Calculated properties

Formula & System & Method & Remark & Result \\
\hline
silanol-terminated SiO$_{2}$ (α-cristobalite, (101) face) with 4.9 single ≡Si–OH sites per nm² & surface O atom (bonded to H and Si, and to Zr of the adsorbate; level with the adsorbate-free surface's top heavy atom) beside the adsorbed product of the step O-ZrCl3* + NH3 → O-ZrCl2(NH2)* + HCl (earlier: ZrCl4 binds at O-H and loses Cl as HCl), coverage 0.61 per nm² & r²SCAN+rVV10 & the product may have lower forms & bond length O-H 0.97 Å; bond length O-Si 1.67 Å; bond length O-Zr (to the adsorbate) 2.41 Å \\
Cl on O's site in amorphous InGaZnO4 (cooled at 3 K/ps) & at an O site originally bonded to Zn at 2.02 Å, In at 2.07 Å, Zn at 2.10 Å, In at 2.12 Å, Fermi level at the conduction band minimum, against ½Cl2 and ½O2 & r2SCAN meta-GGA & a learned potential made the glass; not checked against measurements; one site in one model; includes a lasting rearrangement of the glass & formation energy (charge +1) 1.42 eV \\
substrate-free HfO$_{2}$ film 6 cation layers thick, cut parallel to the (100) plane of the monoclinic P21/c crystal & with 1 H2O taken up on each face per 27 Å² cell & HSE06 on r²SCAN+rVV10 geometries & the same calculation in r2SCAN+rVV10 missed its lab check & surface energy (mean of both faces, relative to the crystal and free H2O at 0 K) 0.77 J/m²; energy change from the bare film (per H2O taken up, negative if favorable) -1.785 eV \\
CCHC(C)CHCHCC adsorbed on Ru(0001) with a precoverage of 3.9 CO nm⁻² & 1.02 nm² cell & rev-vdW-DF2 & this method missed its lab check on clean surfaces & formation energy (against CH4(g) and H2(g)) 8.49 eV; change in adsorption energy from the clean surface (positive if weaker) 0.28 eV \\